Simulation summary

1. Ge(100)-(2×1), OH + H on every dimer, non-alternating (all OH on the same side of the dimer row), reaction O-H* + Ta(NMe2)5 → O-Ta(NMe2)4* + HNMe2 (first ligand exchange), 1.28 nm² supercell: r2SCAN+rVV10 (remark: this method missed its lab check on barriers) activation barrier (from the adsorbed state) 0.11 eV, transition-state energy (relative to the separated reactants) -0.94 eV, reverse barrier (from the adsorbed products) 1.36 eV, overall barrier (largest rise from any state to a later one, desorption included) 1.02 eV
2. HZO (space group Pc), Hf-site Sr paired with Hf-site Sr, polar orthorhombic phase, Hf and Zr in alternate (001) planes, charge -1, spin 1/2, about C1 symmetry, nucleus: Hf with 7 O at 2.03 to 2.22 Å, 2.11 Å from the atom with the most spin: PBEsol on HSE06 geometries (remark: this charge is never the stable one; the isotropic part lacks core polarization) isotropic ¹⁷⁷Hf hyperfine coupling a -17.9 MHz, axial ¹⁷⁷Hf hyperfine coupling b (A∥ = a + 2b) -0.68 MHz
3. H-covered Si(110), reaction GeH3SiH3(g) + H* → GeH3* + SiH4(g) (exchange with a surface group; the molecule's Ge atom gives one of its own H atoms to the leaving group, and takes the surface's) at a surface Si atom, 1.25 nm² cell: r2SCAN+rVV10 (remark: not checked against measurements; the saddle covers only part of the step) activation barrier (from the adsorbed state) 1.45 eV, transition-state energy (relative to the separated reactants) 1.22 eV, reverse barrier (from the adsorbed products) 1.58 eV, overall barrier (largest rise from any state to a later one, desorption included) 1.45 eV
4. wurtzite AlN (space group P63mc), C on N's site next to Ca on Al's site, charge 0, atom: Ca with 4 N at 2.20 to 2.89 Å and 1 C at 2.22 Å, part of the defect: r2SCAN Bader charge of Ca (ground state) 1.38 e